DFT results

With r²SCAN, we obtain for Sc6ZnP2 (space group P-62m) a volume magnetization μ$_{0M}$ of 0.41 T and a Fermi-level spin polarization of 54 %.
With r²SCAN+rVV10, we obtain for La4As2PS (space group P2/m) an average volume per atom of 27.9 A^3/atom.
Calculations on AgNbF$_{6}$ (space group R$\bar{3}$, #148) with r²SCAN yield a Pugh's ductility index (B/G) of 2.11, a longitudinal wave velocity of 2.12 km s⁻¹, a v$_{t}$ of 1.14 km s⁻¹, an average sound speed v$_{avg}$ of 1.28 km s⁻¹, a T$_{Debye}$ of 151 K and a minimum lattice thermal conductivity κ$_{min}$ of 0.39 W/m-K.
Calculations on Ti$_{5}$Te$_{8}$ (space group C2/m, #12) with r²SCAN+rVV10 yield a number of electrons in occupied 3d states per Ti atom of 2.9, a normalized first moment of the occupied Ti 3d projected density of states about E$_{F}$ of -2.17 eV, a number of electrons in occupied 5s states per Te atom of 1.8, a normalized first moment of the occupied Te 5s projected density of states about E$_{F}$ of -11.53 eV, a number of electrons in occupied 5p states per Te atom of 4.4 and a normalized first moment of the occupied Te 5p projected density of states about E$_{F}$ of -3.18 eV.
With r²SCAN, we obtain for AgZn$_{6}$Al$_{3}$ (space group P$\bar{3}$m1, #164) a number of electrons in occupied 4d states per Ag atom of 9.9, a normalized first moment of the occupied Ag 4d projected density of states about E$_{F}$ of -5.43 eV, a number of electrons in occupied 3d states per Zn atom of 10, a normalized first moment of the occupied Zn 3d projected density of states about E$_{F}$ of -7.90 eV, a number of electrons in occupied 3p states per Al atom of 2.7 and a normalized first moment of the occupied Al 3p projected density of states about E$_{F}$ of -4.51 eV.
Calculations on USe2Br2 (space group C2/m) with r²SCAN+rVV10 shifted to the HSE06 gap yield a long-wavelength refractive index of 2.26, an ε$_{∞}$ of 5.12, an index of refraction at 589 nm of 2.43, a long-wavelength birefringence of 0.172, a birefringence Δn at 589 nm of 0.204 and a direct absorption onset at α = 1 μm⁻¹ of 2.34 eV.
Calculations on Fe5Sn (space group Cmmm) with r²SCAN yield a 450 nm reflectance of 50 %, a 550 nm reflectance of 54 %, a 633 nm reflectance of 57 % and a 650 nm reflectance of 57 %.
With r²SCAN+rVV10 shifted to the HSE06 gap, we obtain for CsLi2I3 (space group P-4m2) a long-wavelength refractive index of 1.82, an ε$_{∞}$ of 3.31, an index of refraction at 589 nm of 1.86, a long-wavelength birefringence of 0.000, a birefringence Δn at 589 nm of 0.000 and an Abbe coefficient of 28.
Calculations on Sr$_{2}$FeSbO$_{6}$ (space group I4/m, #87) with r²SCAN+U yield a ρ of 5.98 g cm⁻³.
Calculations on Li2AcNpF8 (space group I-4) with r²SCAN+U yield an average volume per atom of 14.1 A^3/atom.
Calculations on Mg2PtAg (space group Fm-3m) with r²SCAN yield a calculated band gap of 0.00 eV.
Calculations on RbYSe$_{2}$ (space group P6$_{3}$/mmc, #194) with r²SCAN+rVV10 yield an electric field gradient (EFG) V$_{zz}$ at rubidium nuclei of -5.97 ×10²¹ V/m², a rubidium electric field gradient (EFG) asymmetry parameter of 0.00, a modulus of the rubidium nuclear quadrupole coupling e²Qq/h of 19.3 MHz, a maximum rubidium nuclear quadrupole resonance (NQR) frequency of 9.63 MHz, an electric field gradient (EFG) V$_{zz}$ at yttrium nuclei of 1.27 ×10²¹ V/m² and an yttrium electric field gradient (EFG) asymmetry parameter of 0.00.